Calculated properties

- perovskite cell of 8 SrTiO₃ units with 4 of its strontium atoms replaced by calcium, one quasi-random cell, (001) film at +3% biaxial strain, space group Pm: r2SCAN+rVV10 (remark: not checked against measurements; for one orientation of the dopants) ½(σ11 + σ22) in the film plane (positive when tensile) 5.1 GPa
- H atom elimination from WH₂F₂ upon gas-phase electron capture to leave the WHF₂⁻ anion: PBE0-D3(BJ)//ωB97X-D3(BJ) (remark: not checked against measurements; a ground state's spin is unsure) thermochemical onset at 0 K 1.86 eV
- Al₃V(211) (space group I4/mmm), outer planes as cut: Al/Al/V/Al at depths of 0.0/0.4/0.8/1.2 Å, axes: 3.8 × 3.8 × 8.3 Å: r2SCAN+rVV10//rev-vdW-DF2 (remark: not checked against measurements) E_vac − EF 4.59 eV
- elementary step CHCHCC* + * → CHCCC* + H* on Al₃Ta(110) with Al termination: rev-vdW-DF2 (remark: the surface itself rearranges) C-H bond length in the transition state (breaking bond) 1.36 Å, abs(ν_imag) at the TS, rigid slab 617 1/cm, ZPE difference between transition state and initial state -0.14 eV
- a shorted capacitor of polar (Pca21) Hf0.5Zr0.5O2 (001) between Mo(110) electrodes, 8 cation planes thick, ordered alloy, bcc Mo strained to fit the film, abrupt single-domain model, polarization counted from cubic fluorite, polarized from bottom to top, with one O vacancy between cation planes 4 and 5 from the bottom, on a site that is fourfold in the bulk, one per 79 Å², neutral cell, planes counted from the interface that the polarization points away from: r2SCAN+rVV10 (remark: not checked against measurements) Fermi-level-referenced band shift from the defect at cation plane 7 0.00 eV, Fermi-level-referenced band shift from the defect at cation plane 8 0.00 eV
- P–F bond cleavage in [PH(O)₂-F]⁻ by OH⁻ in aqueous solution, 3 extra explicit H2O, [etchant] = 1 M, direct route, no adduct: PBE0-D3(BJ)/SMD//B3LYP-D4 (remark: this method missed its lab check; continuum solvation is poor at so high a charge) free energy of activation ΔG_act (25 °C, max. rise from reactants or any prior minimum) 85.5 kJ mol⁻¹, log10 k (Eyring, per bond, k in s⁻¹, 25 °C, 1 M etchant) -2.2
- single ruthenium adatom at an A-type step, with its square microfacet, on Ir(111): transition-state theory on r2SCAN+rVV10 (remark: this method missed its lab check on barriers; functionals disagree on its spin) single-path rate of adatom descent at the step via the hopping mechanism at 25 °C 1100 s⁻¹, single-path rate of adatom descent at the step via the hopping mechanism at 100 °C 83000 s⁻¹, single-path rate of adatom descent at the step via the hopping mechanism at 250 °C 1.2e+07 s⁻¹, single-path rate of adatom descent at the step via the hopping mechanism at 400 °C 1.8e+08 s⁻¹
- the gas-phase dissociative electron attachment e⁻ + SiF2Cl2 → SiF2Cl⁻ + Cl: r2SCAN-D4//ωB97X-D3(BJ) (remark: not checked against measurements) thermochemical onset at 0 K 2.41 eV
- amorphous SiO2 with 4.1 OH per nm², Si atom (in a molecule with no bond to the surface; bonded to N and 3 C) of intact adsorbed trimethyl(pyrrolidino)silane, coverage 0.69 per nm²: r2SCAN on r2SCAN+rVV10 geometries (remark: one small patch, and a learned potential made the glass; the surface is metastable, as it has a lower form; at best metastable, as a reacted form is lower) Si Bader charge (ground state) 2.86 e, q_Bader(Si) with the core hole (hole charge included) 2.10 e, core-hole-induced increase in the adsorbate's Bader electron count (overestimates CT) 0.06
- bare (0001) surface of α-Al₂O₃, surface Al atom (bonded to 3 O, and to Cl of the adsorbate; 0.2 Å above the adsorbate-free surface's top heavy atom; one of 3 alike) beside reacted SiHCl3 (split into Cl2HSi (on Al and O) and Cl (on Al)), coverage = 0.73/nm2: PBEsol ΔSCF on r2SCAN+rVV10 geometries (remark: its lab check passed, but had no case like this; other products may be lower) XPS chemical shift of Al 2p3/2 from the substrate component 0.33 eV
- GaN, iron interstitial (Feᵢ), charge-state-specific ground-state geometry: r2SCAN (remark: not checked against measurements) lowest principal value of the force dipole tensor at defect charge q = +1, Fermi level at the top of the valence band (positive when it dilates the crystal) 11.3 eV, median eigenvalue of Pij for q = +1 and EF = Ev (positive = lattice expansion) 16.5 eV, largest elastic dipole eigenvalue at charge +1, Fermi energy at the valence-band maximum (positive if the lattice expands) 16.5 eV
- β-Si3N4(0001) with 6.0 OH and 6.0 NH per nm², carrying the product of O-H* + MoOF4 → O-MoOF3* + HF, reaction MoOF3* + H2 → MoHOF2* + HF, A = 1.50 nm², P = 10 Pa: transition-state theory on HSE06-D3(BJ)//r2SCAN+rVV10 (remark: not checked against measurements; the precursor's own reaction is doubtful; the slab has a lower form) log10 of the net rate per site in s⁻¹ at 150 °C, ignoring competing reactions -15.9, log10 of the net rate per site in s⁻¹ at 250 °C, ignoring competing reactions -12.4, log10 of the net rate per site in s⁻¹ at 350 °C, ignoring competing reactions -10.0, log10 of the net rate per site in s⁻¹ at 450 °C, ignoring competing reactions -8.3
- interstitial H in amorphous In-Ga oxide (In:Ga = 1:2), mean over samples, Fermi level at the conduction band minimum, against ½H2: HSE06 (remark: a learned potential made the glass; the activation energy is too high, to judge by measurements) formation plus migration energy for long-range diffusion, from the lowest-energy site, charge state +1 0.56 eV
- dissociation of adsorbed cyclo[CH₂CH₂CH₂CH₂CH₂] into cyclo[CH₂CH₂CH₂CH₂CH]* and H* on W(110): harmonic transition-state theory on rev-vdW-DF2 (remark: this method missed its lab check on barriers) log10 of the rate constant of the forward reaction in s⁻¹ at 200 °C 7.4, log10 of the rate constant of the forward reaction in s⁻¹ at 300 °C 8.3, log10 of the rate constant of the forward reaction in s⁻¹ at 400 °C 8.9, log10 of the reverse rate coefficient in s⁻¹ per surface site at 300 °C, for unit coverages of the reacting species 2.0, log10 of the reactive uptake coefficient per gas-surface collision at T = 300 °C -2.7
- Cs adatom on porous free-standing graphene lacking one six-atom ring, with 6 in-plane O atoms taking the place of the rim atoms: rev-vdW-DF2 on r2SCAN+rVV10 geometries (remark: not checked against measurements; leaving the opening costs more) permeation barrier across the sheet, referenced to the landing site 0.35 eV
- complexation equilibrium [Co(H₂O)₆]²⁺ + NO₂⁻ ⇌ [Co(NO₂)(H₂O)₄]⁺ + 2 H₂O in water, ligand, in any protonation state: nitrite: PBE0-D3(BJ)/SMD//B3LYP-D4 with no outer waters (remark: the same calculation in ωB97M-V/SMD missed its lab check; the method's mean absolute error on like measurements is 8.8 log units) lg K for complex formation at 25 °C 4.5
- gaseous Se(SH)⁻, singlet, anion of: (sulfanyl)selenium: ωB97X-D3(BJ) zero-point energy correction 0.241 eV
- gaseous Al(NEt2)2, name: bis(diethylamido)aluminium: binary-encounter-Bethe (BEB) theory on Hartree-Fock orbitals with an ωB97M-V threshold (remark: not checked against measurements) electron collisional ionisation rate coefficient in a Maxwellian plasma with kT_e = 2 eV 1.3e-15 m³/s, electron collisional ionisation rate coefficient in a Maxwellian plasma with kT_e = 3 eV 7.3e-15 m³/s, electron collisional ionisation rate coefficient in a Maxwellian plasma with kT_e = 5 eV 4.1e-14 m³/s, electron collisional ionisation rate coefficient in a Maxwellian plasma with kT_e = 10 eV 2e-13 m³/s
- amorphous In-Ga-Zn oxide (In:Ga:Zn = 1:1:4), Zn atom (bonded to 4 O; 2.53 Å from the defect) at interstitial H (charge +1; as a hydroxyl; nearest metals In at 2.5 Å, Zn at 2.5 Å, Zn at 2.5 Å, Zn at 2.7 Å and In at 2.8 Å): r2SCAN (remark: such values missed their lab check; a learned potential made the glass; includes a lasting rearrangement of the glass) zinc-67 quadrupolar coupling C_Q -25.5 MHz, electric field gradient asymmetry parameter 0.35
- added fluorine atom in amorphous Ti₄₂Si₈N₅₀, 1 cell, minimum-energy site, neighbor distances d(Ti) = 2.08, 2.30, 2.31, 2.52 Å, excl. ZPE: RPBE on rescaled r2SCAN geometries (remark: not checked against measurements; a learned potential made the glass) ΔE_sol per atom from F₂(g) at the lowest-energy site -4.05 eV
- substitutional Sn at the Ni site 1.7 Å below the Ni/Si-terminated NiSi(111) surface, unit cell with b < a < c, Sn leaves the site during geometry optimization: rev-vdW-DF2 (remark: metastable, as the impurity lies over 1 eV lower away from the site) Δz of Sn from the topmost clean-surface atoms (positive outward) -0.80 Å, displacement Δr of Sn from its nominal lattice site 0.93 Å, minimum Sn–Si interatomic distance 2.61 Å, minimum Sn–Ni interatomic distance 2.63 Å, AIM atomic charge q_Sn 0.30 e, max. host atom displacement 1.08 Å
- SiCl₃I* dissociation into SiCl₂I* and Cl* on the Si-terminated C49-TiSi₂(021) surface (a < c < b): harmonic transition-state theory on optB88-vdW//rev-vdW-DF2 (remark: the same calculation in rev-vdW-DF2 missed its lab check on barriers; the surface itself rearranges; a bond is so stretched that an adsorbate may be little more than its pieces) log10 of the reverse rate coefficient in s⁻¹ per surface site at 300 °C, for unit coverages of the reacting species -2.6
- amorphous HfO2 with 6.7 OH per nm², tetrakis(ethylmethylamido)hafnium adsorbed on a full inhibitor layer of (dimethylamino)trimethylsilane (bound by SiMe3(NMe2) + H* → SiC3H9* + C2H7N; 2.5 per nm²), less one molecule per cell,, 1.19 nm² cell: r2SCAN+rVV10 (remark: not checked against measurements; crowded by its periodic images; one patch of a glass that a learned potential made) adsorption energy of the intact molecule, negative when bound -1.21 eV
- ordered In₀.₁₂₅Al₀.₈₇₅N (space group Cm), arsenic-for-aluminum substitution (AsAl), ordered compound, not a random alloy, Wyckoff site 2a, 4 × N at d_avg = 1.91 Å: HSE06 (remark: the host's gap may be too narrow) (2+/0) transition level above the valence band 2.83 eV, (2+/0) transition level below the conduction band 1.72 eV